Calculated properties

r2SCAN+rVV10 run on a-Si2N2O bearing 1.7 NH2, 3.4 OH and 3.4 NH nm⁻², after adsorption of 6.8 HF nm⁻², 1.18 nm² surface cell (remark: a rebuilt layer, which a real surface needn't reach; from a provisional projection; one patch of a glass that a learned potential made; the starting surface has a lower form) finished: baseline mean ICOHP per surviving N–Si back bond, prior to modification, surface N that goes on to bond 1 added H = -8.23 eV, post-modification mean ICOHP of surviving back bonds to Si at surface N bonded to 1 added H = -8.65 eV